Simulation summary

* InHf2S4 (P2/m): r2SCAN+rVV10 bulk modulus 39 GPa
* WCo4GeB2 (I4/mcm): r²SCAN formation energy 0.0 eV per atom
* CoNi4 (I4/m): r²SCAN density 9.25 g/cm³, energy above competing phases 18 meV/atom, cohesive energy 4.66 eV/atom, states at Fermi level 1.21 per eV per atom
* Ca4Ga2PaTaO12 (P-1): r²SCAN formation energy -3.1 eV per atom